DFT results

Formula & System & Functional & Remark & Result \\
\hline
surface site with coordination number 5 on α-AlF3(01-12) & ligand transfer F* + TiCl4 → Cl* + TiFCl3, which hands Cl to a top Al atom (originally bonded to 5 F; already with 1 Cl in place of as many F), 1.92 nm² supercell & r2SCAN+rVV10 & this method missed its lab check on barriers; no saddle was found; other bonds change too; the barrier may be largely the molecule's release from another site; the ligand ends on another atom & forward activation barrier starting from the adsorbed reactant 1.77 eV \\
clean (001) surface of silicon with 2×1 periodicity & reaction Bi (adatom) + Si (top layer) → Bi (top layer) + Si (adatom) (an adatom's exchange into the top layer), 2.36 nm² supercell & RPBE//r2SCAN+rVV10 & not checked against measurements & activation barrier 1.33 eV; reverse barrier 1.25 eV \\
otherwise bare GaAs(110) & reaction AsH3(g) + Cl* → AsH2* + HCl(g) (exchange with a surface group; the molecule's H atom bonds to the surface group's Cl atom, and the rest of the molecule stays on the surface) at a surface Ga atom, next to an H-covered As atom, in-plane cell area 1.35 nm² & HSE06-D3(BJ)//r2SCAN+rVV10 & not checked against measurements; the barrier may be largely the molecule's release from another site & surface reaction barrier from the adsorbed reactant, E_act 1.43 eV; apparent activation energy (TS relative to the separated reactants) 0.36 eV; reverse activation barrier measured from the adsorbed final state 0.03 eV; energetic span of the reaction path, desorption included (largest rise from any state to a later one) 1.80 eV \\
a-InGaZnO4 (6.9 OH/nm²) & reaction OH* + MeOH → OMe* + H2O (surface group's replacement), cell area 1.16 nm² & rev-vdW-DF2//r2SCAN+rVV10 & not checked against measurements; one patch of a glass that a learned potential made; the barrier may be largely the molecule's release from another site & E(TS) − E(adsorbed reactants) 0.66 eV; ΔE‡ relative to separated reactants -0.23 eV; E(TS) − E(adsorbed products) 0.40 eV; overall barrier for reaction and desorption, taken as the largest uphill energy difference from any earlier to any later state 0.96 eV \\